{"formula": "Y5Si3", "sg": "P63/mcm", "case": "Ba substituting for Y (15-fold site), 1 in 20", "xc": "HSE03", "density of states within about 0.4 eV of the Fermi level [states/eV per atom]": 0.516}
{"formula": "Mo2 Nb1 W1(110) surface", "sg": "F-43m", "case": "t_film = 4.5 Å", "xc": "r2SCAN", "surface energy [J/m²]": 2.94}
{"formula": "As2 Cd1 Cu5 S6 Se2", "sg": "P1", "case": "pair arrangement: intermediate", "xc": "HSE06", "remark": "doubtful: it includes the strain energy of another functional's geometry", "interaction energy of the pair (negative for attraction) [eV]": -0.206}
{"formula": "Ge1 Pt5 Sc2", "sg": "Pbam", "case": "Hf atom occupying a Sc lattice site, substituted fraction x = 1/8", "xc": "PET-OMat-S (machine-learned potential)", "substitution energy [eV]": 0.49}
{"formula": "Al1 Co1 La2 O6", "sg": "R-3", "case": "Zn atom occupying a Co lattice site, substituted fraction x = 1/4", "xc": "PBEsol+SOC", "net spin moment of the cell [μB]": 0.962, "largest spin moment on one atom [μB]": 0.259, "largest orbital moment on one atom, in size [μB]": 0.042}
{"formula": "Cu1 In1 Pt2(100) surface", "sg": "I4/mmm", "case": "t_film = 4.0 Å", "xc": "PBEsol", "surface energy [J/m²]": 1.75}
{"formula": "Pd6 Sc1 Sn2(10-10) surface", "sg": "P-62m", "case": "t_film = 12.9 Å", "xc": "r2SCAN", "density of states within about 0.2 eV of the Fermi level [states/eV per atom]": 0.366}
{"formula": "Sc5SiS5", "sg": "C2/m", "case": "Hf substituting for Sc (site 1 of 3), 1 in 20", "xc": "r2SCAN+SOC", "remark": "doubtful: it includes the strain energy of another functional's geometry", "substitution energy [eV]": 0.80}
{"formula": "Au3 Sn1 Sr2 Zn4", "sg": "P-4m2", "xc": "PET-OMat-S (machine-learned potential)", "elastic constant C44 [GPa]": 18.78, "Poisson's ratio (Hill average)": 0.374}
{"formula": "Ti1 V3", "sg": "P4/nmm", "xc": "MEAM (force field)", "bulk modulus [GPa]": 146}
{"formula": "Au1 In2 Pd2(100) surface", "sg": "P4/mbm", "case": "t_film = 11.1 Å", "xc": "r2SCAN", "mean distance to the nearest neighbour [Å]": 2.748, "distance between the film's outermost nuclei [Å]": 9.789, "shortest distance between two atoms [Å]": 2.709}
{"formula": "TiMo2S6", "sg": "Cm", "case": "V substituting for Mo (site 2 of 2), 1 in 6", "xc": "HSE06+D3(BJ)", "density of states within about 0.4 eV of the Fermi level [states/eV per atom]": 0.114, "spin polarisation near the Fermi level [%]": -2.27, "net spin moment of the cell [μB]": 1, "largest spin moment on one atom [μB]": 0.991}